First-principles data

Task: estimate the GGA-PBEsol result for a neutral Sr-site vacancy in Al4 Au1 Ge2 Sr1 in No. 166 (32-site supercell, all Δμ = 0 relative to the elemental phases).
Answer: formation energy E_f 3.33 eV

Q: What does r²SCAN give for a neutral Si-site vacancy (next to 1 Ge, 4 Si, 1 Ta and 4 W) in Ge1 Si3 Ta1 W1 in No. 99 (periodic cell with 24 atoms)?
A: The mean radial displacement of the defect's first coordination shell (positive outward) is 0.006 Å and the maximum host-atom displacement is 0.203 Å.

Task: estimate the HISS result for V10Ge7 in P-31m.
Answer: density of states N(E) averaged over approximately EF ± 0.4 eV 0.454 states/eV per atom

Q: What does WC give for BaCaCu8P4 in C2/m?
A: The calculated band-gap energy is 0.00 eV.